Calculated properties

SrTiO3 perovskite containing 1 titanium vacancy and 2 oxygen vacancies per 8 formula units (most favorable arrangement found, cell and ions relaxed, space group P1, pseudo-cubic axes with a ≤ b ≤ c, monodomain fixed-strain response at 0 K) was studied in PBEsol (remark: the same calculation in r2SCAN+rVV10 missed its lab check; the cell is polar, so this may be a frozen ferroelectric's response; omits the quantum motion that keeps real SrTiO3 non-polar), where its mean static permittivity equals 104, its static permittivity along a equals 131, its static permittivity along b equals 100 and its static permittivity along c equals 81.4.
Within RPBE, an adsorbed Bi 4-mer on O-modified Ru(0001) (2×2 adlayer, θ = 1/4, hcp threefold sites) (unreacted adsorbed state) (remark: the same calculation in r2SCAN+rVV10 missed its lab check; a larger cell may hold a lower, longer shape) is found to have an energy of the heaped or upright form less the flat-lying form of 1.57 eV.
SiH3SiH2 adsorbed on Mo(110) precovered with 4.5 N(CH3)2 per nm² (1.12 nm² cell) was studied in rev-vdW-DF2 (remark: the layer rearranges into a higher form than its reference, and a lower one may exist; an adsorbed state may be short-lived), where its net Bader charge on the adsorbate equals -0.59 e, its work function change on adsorption equals 0.36 eV and its highest harmonic wavenumber of the adsorbate equals 2119 cm-1.
Within ωB97X-D3(BJ), the gas-phase oxidative insertion of Cu(acac) into H2 to give CuH2(acac) (acac: acetylacetonate) (remark: a species has a lower, rearranged form; a species is a high-lying triplet, not what would really form) is found to have a H-H distance (broken bond, in the product) of 2.03 Å, a H-H Mayer bond order (broken bond, in the product) of 0.04, a Cu-H distance (shorter new bond in the product) of 1.59 Å, a Cu-H Mayer bond order (shorter new bond in the product) of 0.69, a Cu-H distance (longer new bond in the product) of 1.63 Å and a Cu-H Mayer bond order (longer new bond in the product) of 0.62.
gaseous CrF5⁺ (singlet, in loosely held pieces, cation of: chromium pentafluoride) was studied in ωB97M-V//ωB97X-D3(BJ) (remark: a ground state's spin is unsure; spin-contaminated), where its electronic energy of the triplet relative to the singlet equals 0.00 eV.
Within HSE06 on r2SCAN geometries, an O atom (bonded to 1 In and 2 Ga; 2.52 Å from the defect) at an O vacancy holding two H (charge 0; as two H on metals; the missing O was bonded to 1 In and 3 Ga; nearest metals Ga at 2.1 Å, Ga at 2.1 Å, In at 2.3 Å, Ga at 2.8 Å and In at 3.5 Å) in amorphous indium gallium oxide with an atomic In:Ga ratio of 1:5 (remark: such values missed their lab check; a learned potential made the glass) is found to have a quadrupole coupling C_Q of ¹⁷O of 4.70 MHz.
P42/nmc-phase Hf0.5Zr0.5O2 whose cation sites are 18.8% Sb and whose O sites are 4.69% vacant, the vacancies compensating the dopant (relaxed lattice parameters and positions (zero stress), one Hf13Zr13Sb6O61 SQS, no configurational averaging) was studied in LDA (remark: the same calculation in r2SCAN+rVV10 missed its lab check; the tetragonal cell is distorted, and is tetragonal only on average; the cell is held, and may deform if free), where its mean static permittivity (at fixed strain) equals 45.0, its lowest principal static permittivity (at fixed strain) equals 33.0, its middle principal static permittivity (at fixed strain) equals 40.9 and its highest principal static permittivity (at fixed strain) equals 61.1.
Y on Hf's site near the interface of monoclinic HfO2(001) on amorphous SiO2 (0.9 Å into the monoclinic HfO2 from interface 2, at a site bonded to 7 O, Fermi level at the VBM of monoclinic HfO2, against hcp Y and hcp Hf) was studied in HISS (remark: one site in one model; a hybrid's energy for a metal is a doubtful reference; not checked against measurements), where its formation energy (charge +1) equals 0.41 eV, its formation energy (charge 0) equals 2.49 eV and its formation energy (charge -1) equals 4.52 eV.